Simulation summary

compound & case & functional & remark & result \\
\hline
Ge(100)-(2×1) with every dimer capped by one OH and one H, the OH groups aligned on one side of the row & Cl atom (in Cl3Si; bonded to Si; one of 3 alike) of the adsorbed product of the step O-H* + SiCl4 → O-SiCl3* + HCl, surface concentration Γ = 0.78 nm⁻² & r²SCAN+rVV10 & the product may have lower forms & length of the Cl–Si bond 2.05 Å; vertical position with respect to the top non-H surface atom prior to adsorption 0.6 Å \\
Si0.5Ge0.5(100)-(2×1), with one Cl on each dimer atom & surface Cl atom (bonded to Si of the adsorbate; 3.5 Å above the adsorbate-free surface's top heavy atom) beside reacted SiH2I2 (split into ClH2ISi (with Cl from the slab, with no bond to the surface) and I (on Ge)), coverage 0.82 per nm² & r²SCAN+rVV10 & one random arrangement of the alloy; other products may be lower & distance from surface Cl to the bonded Si atom of the adsorbate 2.05 Å \\
clean Cu(100) & Cl atom (in Cl3Si; bonded to Si, and to Cu of the surface; one of 2 alike) of reacted SiCl4 (split into Cl3Si (on Cu) and Cl (on Cu)), surface concentration Γ = 0.99 nm⁻² & r²SCAN+rVV10 & other products may be lower & length of the Cl–Si bond 2.14 Å; chlorine–copper bond distance to the surface 2.53 Å; vertical position with respect to the top non-H surface atom prior to adsorption 2.6 Å \\
bare β-Si3N4(10-10) & Cl atom (bonded to Si of the surface; one of 2 alike) of reacted ZrCl4 (split into Cl2Zr (on N and Si) and 2 × Cl (on Si)), coverage 0.76 per nm² & r²SCAN+rVV10 & other products may be lower & chlorine–silicon bond distance to the surface 2.04 Å; vertical position with respect to the top non-H surface atom prior to adsorption 2.5 Å \\
clean (110) surface of InP & Cl atom (in Cl5Si2; bonded to Si; one of 5 alike) of reacted Si2Cl6 (split into Cl5Si2 (on P) and Cl (on In)), surface concentration Γ = 0.68 nm⁻² & r²SCAN+rVV10 & other products may be lower & length of the Cl–Si bond 2.05 Å; vertical position with respect to the top non-H surface atom prior to adsorption 2.3 Å \\
OH-terminated AlN(0001) with H₂O replacing OH on one in four of the top Al atoms & Cl atom (bonded to Si; accepting an H bond from O; one of 2 alike) of intact adsorbed SiCl4, surface concentration Γ = 1.00 nm⁻² & r²SCAN+rVV10 & the slab has an unscreened polarization field; the surface is metastable, as it has a lower form; partly dissociated, with a bond stretched by over 18%; a bond of the surface opens & length of the Cl–Si bond 2.10 Å; acceptor···H separation in the H bond accepted from O–H 2.22 Å; vertical position with respect to the top non-H surface atom prior to adsorption 2.7 Å \\
bare 4H-SiC(11-20) & Cl atom (bonded to Si of the surface) of reacted SiH2Cl2 (split into ClH2Si (on C and Si) and Cl (on Si)), coverage 0.93 per nm² & r²SCAN+rVV10 & other products may be lower & chlorine–silicon bond distance to the surface 2.08 Å; vertical position with respect to the top non-H surface atom prior to adsorption 1.8 Å \\
amorphous HfO₂ with a surface fluorine density of 6.7 nm⁻² & Cl atom (in Cl3Si; bonded to Si; one of 3 alike) of reacted SiCl4 (split into Cl3Si (on O) and Cl (on Hf)), surface concentration Γ = 0.84 nm⁻² & r²SCAN+rVV10 & one small patch, and a learned potential made the glass; the surface is metastable, as it has a lower form; other products may be lower & length of the Cl–Si bond 2.03 Å; vertical position with respect to the top non-H surface atom prior to adsorption 0.0 Å \\